Zn2AuSrGe [No. 107], constrained to the CaAuZn2Ge lattice by OFR2 → density of states within about 0.2 eV of the Fermi level 0.293 states/eV per atom
CuO [No. 131] by vdW-DF3-opt2 → density of states within about 0.2 eV of the Fermi level 0.558 states/eV per atom, mean Fermi velocity 2.948 10⁵ m/s
Pt3Ge2 [No. 164], constrained to the Rh3Ge2 lattice by r2SCAN meta-GGA → density of states within about 0.2 eV of the Fermi level 0.595 states/eV per atom, Drude plasma energy (mean over directions) 6.198 eV, Drude plasma energy (in the basal plane) 6.221 eV, Drude plasma energy (along c) 6.153 eV, resistivity times mean free path, ρλ (mean over directions) 8.302 10⁻¹⁶ Ω m², resistivity times mean free path, ρλ (in the basal plane) 8.199 10⁻¹⁶ Ω m²
AgIrTi2 [No. 123] by LDA+SOC → density of states within about 0.2 eV of the Fermi level 1.064 states/eV per atom, mean Fermi velocity 2.737 10⁵ m/s
Sc2TiS4 [Cmmm], on the lattice of Sc2HfS4 by DFT (PBEsol) → density of states within about 0.2 eV of the Fermi level 0.616 states/eV per atom, spin polarisation near the Fermi level 25.04 %, largest spin moment on one atom 0.368 μB
IrB [Cmcm] by WC → density of states within about 0.2 eV of the Fermi level 0.119 states/eV per atom
WNbSSe3 [No. 156], -0.8% isotropic strain within the (0001) plane by HSEsol → density of states within about 0.2 eV of the Fermi level 0.398 states/eV per atom
TiCoGe [P-62m] by r2SCAN+rVV10 → density of states within about 0.2 eV of the Fermi level 0.588 states/eV per atom, spin polarisation near the Fermi level 12.81 %, largest spin moment on one atom 0.638 μB
CdInBiSe [R3m] by r2SCAN meta-GGA → density of states within about 0.2 eV of the Fermi level 0.048 states/eV per atom
In2CoSc3 [No. 123], +2.4% isotropic strain within the (110) plane by BEEF-vdW → density of states within about 0.2 eV of the Fermi level 0.547 states/eV per atom, largest spin moment on one atom 1.075 μB, mean in-plane stress, positive in tension 2.936 GPa
V4NbZr [No. 216], constrained to the TaNbV4 lattice by MS2 → density of states within about 0.2 eV of the Fermi level 1.586 states/eV per atom
AuPd2Sr [No. 166] by DFT-LDA → density of states within about 0.2 eV of the Fermi level 0.415 states/eV per atom, mean Fermi velocity 7.121 10⁵ m/s
CuNiIn3 [P3m1], on the lattice of PdNiIn3 by DFT (PBEsol) → density of states within about 0.2 eV of the Fermi level 0.275 states/eV per atom, Drude plasma energy (mean over directions) 5.562 eV, Drude plasma energy (in the basal plane) 5.942 eV, Drude plasma energy (along c) 4.710 eV, resistivity times mean free path, ρλ (mean over directions) 15.75 10⁻¹⁶ Ω m², resistivity times mean free path, ρλ (in the basal plane) 14.17 10⁻¹⁶ Ω m²
TiSe [No. 194] by r2SCAN meta-GGA → density of states within about 0.2 eV of the Fermi level 0.647 states/eV per atom, mean Fermi velocity 2.493 10⁵ m/s
Lu2MgC2 [No. 164] by revTPSS → density of states within about 0.2 eV of the Fermi level 0.048 states/eV per atom
Sc2Se [I4/mmm] by r2SCAN meta-GGA → density of states within about 0.2 eV of the Fermi level 0.754 states/eV per atom